[r²SCAN+rVV10 shifted to the HSE06 gap] RbCdScSe3 (space group P2_1/m): long-wavelength refractive index = 2.38, high-frequency dielectric constant ε_∞ = 5.66, refractive index at a wavelength of 589 nm = 2.58, birefringence Δn at long wavelengths = 0.191, birefringence Δn at 589 nm = 0.300, lowest photon energy with direct absorption coefficient α_dir ≥ 1 μm⁻¹ = 2.90 eV
[r²SCAN+rVV10] Na2PaBr6 (space group P42/mnm): ΔE to next VB (same spin) = 0.00 eV, ΔE to VB top of opposite spin = 2.02 eV
[r²SCAN+rVV10] RbLaSe2 (space group R-3m): principal EFG component V_zz at the Rb site = -3.72 ×10²¹ V/m², (V_xx − V_yy)/V_zz at the Rb site = 0.00, Rb quadrupolar coupling constant C_Q (absolute value) = 12.0 MHz, max. NQR freq. (Rb) = 6.01 MHz, principal EFG component V_zz at the La site = 4.36 ×10²¹ V/m², (V_xx − V_yy)/V_zz at the La site = 0.00
[r2SCAN] Mn5Ga3Ge2 (space group Cmcm): Fermi-level density of states = 0.63 per eV per atom
[r2SCAN] LaCu3Zn (space group I4mm): absorption cross section per unit volume of a small sphere in water from 400 to 700 nm = 23 μm²/μm³, absorption cross section per unit volume of a small sphere in water from 700 to 1350 nm = 3.9 μm²/μm³
[r²SCAN+rVV10] Ca3Pa2PuAs6 (space group C2/m): volume = 25.7 Å^3/atom
[r²SCAN shifted to the HSE06 gap] double perovskite Ca2ScTaO6: long-wavelength refractive index = 2.00, high-frequency dielectric constant ε_∞ = 4.01, refractive index at a wavelength of 589 nm = 2.04, birefringence Δn at long wavelengths = 0.013, birefringence Δn at 589 nm = 0.015, Abbe value = 36
[r²SCAN+U+rVV10] Tl2CaMnCl6 (space group R-3): shortest Mn–Cl distance = 2.52 angstrom, shortest Ca–Cl distance = 2.69 angstrom, shortest Tl–Cl distance = 3.19 angstrom
[r2SCAN] K2Ca(TeO3)2 (space group R-3m): m_e* (∥ ab) = 1.4 mₑ, electron effective mass along the c axis = 20 mₑ
[r2SCAN] Sr3Ca12Zn (space group P4/mmm): formation enthalpy = 0.03 eV atom⁻¹
[HSE06] UNpCl6 (space group R-3): calculated direct gap E_g^dir = 2.75 eV
[r2SCAN] ScPd9Bi2 (space group P4/mmm): Sc 3d orbital occupancy per atom = 1.6, occupied Sc 3d band centre relative to E_F = -2.92 eV, Pd 4d orbital occupancy per atom = 9.3, occupied Pd 4d band centre relative to E_F = -2.98 eV, Bi 6s orbital occupancy per atom = 1.7, occupied Bi 6s band centre relative to E_F = -11.52 eV